First-principles data

According to HSE06 on r2SCAN geometries, a Zn atom (neighbours O at 1.90, 1.94 and 1.99 Å; H at 1.75 Å; nearest metal Zn at 2.83 Å; 1.75 Å from the defect) at an O vacancy holding one H (charge 0; as H on metal; the missing O was bonded to 1 In and 2 Zn; nearest metals Zn at 1.8 Å, Zn at 1.9 Å, In at 2.5 Å, Zn at 2.8 Å and In at 3.0 Å) in a-In–Ga–Zn–O with cation ratio In:Ga:Zn = 1:1:4 (remark: not checked against measurements; a learned potential made the glass; the isotropic part lacks core polarization; this form is never the stable one in HSE06) has a ⁶⁷Zn Fermi contact coupling constant of 10.5 MHz, a smallest-magnitude principal component of the zinc-67 hyperfine interaction of 8.5 MHz, a principal ⁶⁷Zn HFCC (middle in magnitude) of 10.0 MHz and a ⁶⁷Zn hyperfine tensor eigenvalue of greatest magnitude of 13.0 MHz.
At the HSE06 on r2SCAN geometries level, a Zn atom (neighbours O at 1.94, 1.95 and 1.97 Å; H at 1.79 Å; nearest metal Zn at 3.04 Å; 1.79 Å from the defect) at an O vacancy holding one H (charge 0; as H on metal; the missing O was bonded to 1 Ga and 3 Zn; nearest metals Zn at 1.6 Å, Ga at 1.9 Å, Zn at 2.3 Å, Zn at 2.3 Å and Ga at 3.2 Å) in amorphous Ga-Zn oxide (Ga:Zn = 1:5) (remark: not checked against measurements; a learned potential made the glass; it may ionize in a larger cell; the isotropic part lacks core polarization; this form is never the stable one in HSE06) shows a ⁶⁷Zn Fermi contact coupling constant of 33.2 MHz, a smallest-magnitude principal component of the zinc-67 hyperfine interaction of 29.1 MHz, a principal ⁶⁷Zn HFCC (middle in magnitude) of 30.6 MHz and a ⁶⁷Zn hyperfine tensor eigenvalue of greatest magnitude of 40.0 MHz.
According to HSE06 on r2SCAN geometries, a Zn atom (neighbours O at 1.96, 1.98, 2.01 and 2.05 Å; nearest metal Ga at 2.71 Å; 6.53 Å from the defect) at an O vacancy holding one H (charge 0; as H on metal; the missing O was bonded to 2 Ga and 1 Zn; nearest metals Ga at 1.6 Å, Zn at 1.8 Å, Ga at 3.0 Å, Zn at 3.3 Å and Ga at 3.4 Å) in amorphous gallium zinc oxide with an atomic Ga:Zn ratio of 2:1 (remark: not checked against measurements; a learned potential made the glass; the isotropic part lacks core polarization; this form is never the stable one in HSE06) has a ⁶⁷Zn Fermi contact coupling constant of 4.3 MHz, a smallest-magnitude principal component of the zinc-67 hyperfine interaction of 3.9 MHz, a principal ⁶⁷Zn HFCC (middle in magnitude) of 4.5 MHz and a ⁶⁷Zn hyperfine tensor eigenvalue of greatest magnitude of 4.6 MHz.
At the HSE06 on r2SCAN geometries level, a Zn atom (neighbours O at 1.88 and 1.94 Å; H at 1.66 Å; nearest metal Zn at 2.87 Å; 1.66 Å from the defect) at an O vacancy with one H 3.0 Å away (charge 0; as H on metal; the missing O was bonded to 2 In and 2 Zn; the metals nearest to the vacant site are In at 1.8 Å, Zn at 2.1 Å, Zn at 2.1 Å, Zn at 2.5 Å and Zn at 3.4 Å) in a-In–Ga–Zn–O with cation ratio In:Ga:Zn = 2:1:3 (remark: not checked against measurements; a learned potential made the glass; the structure isn't a minimum in HSE06; the isotropic part lacks core polarization; this form is never the stable one in HSE06) shows a ⁶⁷Zn Fermi contact coupling constant of 56.0 MHz, a smallest-magnitude principal component of the zinc-67 hyperfine interaction of 49.5 MHz, a principal ⁶⁷Zn HFCC (middle in magnitude) of 52.0 MHz and a ⁶⁷Zn hyperfine tensor eigenvalue of greatest magnitude of 66.6 MHz.